First-principles data

Compound & Space group & System & Method & Remark & Result \\
\hline
Li$_2$PdGa & F$\bar{4}$3m & r2SCAN-optimized geometry & r²SCAN+SOC & - & resistivity–mean free path product, constant-λ approximation 8.29 ×10⁻¹⁶ Ω m² \\
amorphous mixed oxide of indium, gallium and zinc in the atomic proportions 2:2:1 & - & O atom (bonded to 1 In, 2 Ga and 1 Zn at 1.87 to 2.17 Å), quenched structure 5, no defects & r²SCAN & such values missed their lab check; a learned potential made the glass & ¹⁷O NMR quadrupolar coupling parameter C_Q 2.64 MHz; EFG tensor asymmetry 0.82 \\
model SiOCH: methylated a-SiO$_2$, 2.8 Si-CH$_3$ nm⁻², 1.4 OH nm⁻² & - & reaction O-H* + Ru(PhEt)(Et-chd) → O-Ru(Et-chd)(PhEt·H)* (Ru(PhEt)(Et-chd) = (1-ethyl-1,4-cyclohexadiene)(ethylbenzene)ruthenium), 1.45 nm² supercell, gas pressure 10 Pa & transition-state theory on ωB97M-V//r²SCAN+rVV10 & r2SCAN+rVV10 missed its lab check on sticking probabilities; a lower path may exist; one patch of a glass that a learned potential made; the slab may have a lower form; with estimated vibrations & log10 of the forward rate constant from the adsorbed state (s⁻¹) at 250 °C -4.4 \\
ζ-Nb$_2$O$_5$ & - & H$_{i}$ defect, μ$_i$ = μ$_i$(pure element) for every species & HSE & a lower state may be missing; not checked against measurements & formation energy with the Fermi level at midgap -1.24 eV; equilibrium charge state for a mid-gap Fermi level 1 e; ΔE$_f$(q = +1) with the Fermi energy at the VBM -3.33 eV; ΔE$_f$(q = 0) with the Fermi energy at the VBM 0.33 eV \\
a free-standing (001) film of 2 cation layers cut from tetragonal (P42/nmc) Hf0.5Zr0.5O2 & - & indexed on a 3.6 × 3.6 × 5.2 Å cell, Hf and Zr in alternate planes, bare, held to its symmetry & r²SCAN+rVV10 & not checked against measurements & E(parent bulk) − E(monoclinic P21/c bulk) 94.5 meV per cation \\
beta-Si$_3$N$_4$ & P6$_3$/m & Ge$_{N}$ defect, N site, CN = 3 (Si), d$_{avg}$ = 1.74 Å, M = 1 μB (q = -2), 0 μB (q = -3) & DD-r²SCAN & it has rearranged away from the named sites; one charge is never the lowest (negative U); such values missed their lab check & vertical photoionization energy for electron emission from charge state -3 2.90 eV; vertical emission energy for radiative hole capture at charge state -3 4.05 eV \\
gas-phase dissociation BH3(PMe3)⁺ → BH2(PMe3)⁺ + H & - & - & ωB97M-V//ωB97X-D3(BJ) & not checked against measurements & D(0 K) 1.01 eV \\
wurtzite AlN & P6$_3$mc & (B$_{Al}$ + V$_{Al}$) complex, charge -2, spin 1/2, about C1 symmetry, nucleus: Al with 4 N at 1.87 to 1.92 Å, 4.29 Å from the atom with the most spin & r²SCAN on HSE06 geometries & - & ²⁷Al quadrupolar coupling constant 2.37 MHz; local spin population from Voronoi analysis 0.011 electrons \\
CH$_2$OH* → CH$_2$* + OH* on Al/Sc-terminated Al$_3$Sc(111) & - & - & r²SCAN+rVV10//rev-vdW-DF2 & not checked against measurements & reaction energy E$_{rxn}$, non-interacting separate adsorbates -2.12 eV \\
polar orthorhombic (Pca21) ZrO2 with Sm on 6.25% of the cation sites and compensating vacancies on 1.56% of the O sites & - & stress-free, one quasi-random Zr30Sm2O63 cell, uniform polarization reversal with the polar and spacer layers swapping roles & LDA & the same calculation in r2SCAN+rVV10 missed its lab check; real films switch at far lower fields & intrinsic E$_c$ from the steepest slope of the path (forward) 7.7 MV/cm; intrinsic coercive field from the maximum slope of the switching path, backward 6.0 MV/cm \\
As dangling bond (back-bonds to one As, one Ga and one In) near Al$_2$O$_3$ on In$_{0.5}$Ga$_{0.5}$As(001) with an As-terminated surface & - & 1.4 Å into the In0.5Ga0.5As from interface 2, the lower As-terminated (001) face of In0.5Ga0.5As against Al2O3, total charge 0, reaction: among the atoms of As• + H2O, a step that breaks O-H and forms As-H & r²SCAN+rVV10 & one path at one site in one model; the reactants have a lower arrangement; not checked against measurements & energy of the initial state with respect to the neutral dangling bond plus free H$_2$O -1.16 eV \\
amorphous mixed oxide of indium, gallium and zinc in the atomic proportions 2:1:1 & - & In atom (neighbours O at 2.08, 2.17, 2.23 and 2.24 Å; H at 1.87 Å; nearest metal Zn at 3.32 Å; 1.87 Å from the defect) at an O vacancy holding one H (charge +1; as H on metal; the missing O was bonded to 2 In and 1 Ga; nearest metals In at 2.1 Å, In at 2.4 Å, Zn at 2.6 Å, Ga at 2.7 Å and Zn at 3.1 Å) & r²SCAN & not checked against measurements; a learned potential made the glass; without the cell's charged background, about 0.2 eV higher per unit of positive charge; with the core hole its sign may differ & In 1s binding energy shift in the initial-state approximation, relative to the In mean in the pristine film 0.55 eV; In 1s binding energy shift in the initial-state approximation, relative to the same atom without the defect 0.27 eV \\
adsorbate-free Ru (0001) facet & - & B atom (in BCl2; bonded to 2 Cl, and to 3 Ru of the surface) of reacted BCl3 (split into BCl2 (on Ru) and Cl (on Ru)), coverage 0.99 × 10¹⁴ cm⁻² & RPBE ΔSCF on r²SCAN+rVV10 geometries & its lab check passed, but had no case like this; other products may be lower & B 1s core-electron binding energy (CEBE) from E$_F$ on a scale anchored to one measured line 190.36 eV \\
a-Al$_2$O$_3$ with an OH site density of 7.2 sites/nm² & - & reaction O-[C4H12NSi]* + MoF6 → O-MoF5* + [C4H12NSi]F at a full inhibitor layer of bis(dimethylamino)dimethylsilane (bound by SiMe2(NMe2)2 + H* → SiC4H12N* + C2H7N; 1.8 per nm²), 1.11 nm² periodic slab model & optB88-vdW//r²SCAN+rVV10 & not checked against measurements; one patch of a glass that a learned potential made; the slab has a lower form & final-state energy with products adsorbed, relative to reactants at infinite separation -1.44 eV; reaction energy from the separated reactants to the separated products -0.53 eV \\
monoclinic (P21/c) ZrO2 with Mo on 6.25% of the cation sites and compensating vacancies on 3.12% of the cation sites & - & stress-free, one quasi-random Zr29Mo2O64 cell & HSE06 on r²SCAN+rVV10 geometries & not checked against measurements & highest occupied level relative to that of the polar Pca2_1 phase, aligned at the anions -0.09 eV; conduction band minimum relative to that of the polar Pca21 phase (aligned at the anions) -0.08 eV \\
one Rh atom on suspended single-layer 1H-MoSe$_2$ with two adjacent Se2 double vacancies, each an empty column & - & - & HSE06+rVV10 on r²SCAN+rVV10 geometries & not checked against measurements; leaving the opening costs more & permeation barrier across the sheet, referenced to the landing site 0.32 eV \\